Calculations on an As interstitial in 3C-silicon carbide (F-43m) (chemical potentials referenced to the elemental phases) with HSE06 (remark: a lower state may be missing; an unsure finite-size correction; the guest may have taken a host atom's site; not checked against measurements) yield a formation energy with Fermi level at valence band top (charge +5) of 4.11 eV. With r2SCAN+rVV10 with HSE06 band edges, we obtain for a H interstitial in B3 aluminum antimonide (optimal growth conditions for doping, H at -0.71 eV on a chemical-potential scale where the pure element is 0) (remark: not checked against measurements) a formation energy with Fermi level at valence band top (charge +1) of 1.33 eV, a formation energy with Fermi level at valence band top (charge 0) of 2.49 eV, a formation energy with Fermi level at valence band top (charge -1) of 2.65 eV and a formation energy with Fermi level in mid gap of 1.77 eV.